DFT results

According to r2SCAN+rVV10 shifted to the HSE06 gap, C11H16N4O2S (P-1) has an index of refraction at 40° to the a-axis for a wavelength of 589 nm of 1.59, a principal index of refraction at λ = 589 nm with vibration direction 46° from c of 1.82 and a refractive index n for 589 nm light polarised nearly perpendicular to (010) of 1.95.